Calculated properties

Rb3KBa4Ti4Nb4O24 (P3m1)
functional: r2SCAN
ion-clamped dielectric constant: 4.83
lowest Γ-point optical vibrational wavenumber: 24 cm^-1
frequency of the highest optical mode at the Γ point (LO–TO splitting included): 856 cm^-1
mean polar phonon frequency: 173 cm^-1

Zn4Te3S (Pmc21, #26)
functional: r²SCANh
ion-clamped dielectric constant: 6.83
lowest Γ-point optical vibrational wavenumber: 46 cm^-1
frequency of the highest optical mode at the Γ point (LO–TO splitting included): 300 cm^-1

orthorhombic MgGeN2
functional: r2SCAN
ion-clamped dielectric constant: 4.66
lowest Γ-point optical vibrational wavenumber: 167 cm^-1
frequency of the highest optical mode at the Γ point (LO–TO splitting included): 826 cm^-1

LaAlN2 (P21/c, #14)
functional: HSEsol
ion-clamped dielectric constant: 5.85
lowest Γ-point optical vibrational wavenumber: 54 cm^-1
frequency of the highest optical mode at the Γ point (LO–TO splitting included): 872 cm^-1

SiC (Pa-3, #205)
functional: r²SCANh
ion-clamped dielectric constant: 8.90
lowest Γ-point optical vibrational wavenumber: 270 cm^-1
frequency of the highest optical mode at the Γ point (LO–TO splitting included): 928 cm^-1
experimental value: SiC (3C, F-43m): electronic permittivity = 6.52 (300 K)

WMoO6 (P21/c, #14)
functional: r²SCAN+U
ion-clamped dielectric constant: 5.36
lowest Γ-point optical vibrational wavenumber: 36 cm^-1
frequency of the highest optical mode at the Γ point (LO–TO splitting included): 1052 cm^-1
wavenumber of the lowest infrared-active vibration: 36 cm^-1

SrBe3O4 (P-62c, #190)
functional: r2SCAN
ion-clamped dielectric constant: 2.98
lowest Γ-point optical vibrational wavenumber: 98 cm^-1
frequency of the highest optical mode at the Γ point (LO–TO splitting included): 1109 cm^-1
mean polar phonon frequency: 225 cm^-1

BaTi2O3F4 (C2/m, #12)
functional: r²SCANh
ion-clamped dielectric constant: 3.52
lowest Γ-point optical vibrational wavenumber: 68 cm^-1
frequency of the highest optical mode at the Γ point (LO–TO splitting included): 1002 cm^-1

Cr4Ti5GeO18 (P1, #1)
functional: HSE06, on the structure from r²SCAN
ion-clamped dielectric constant: 5.26

santarosaite (CuB2O4)
functional: HSE06, on the structure from r²SCAN+U
ion-clamped dielectric constant: 3.15

Na2BiTi2TaO3F12 (Cc, #9)
functional: r²SCANh
ion-clamped dielectric constant: 2.72
lowest Γ-point optical vibrational wavenumber: 31 cm^-1
frequency of the highest optical mode at the Γ point (LO–TO splitting included): 957 cm^-1

Gd2CuTiO6 (P21/c, #14)
functional: HSE06, on the structure from r²SCAN+U
ion-clamped dielectric constant: 4.92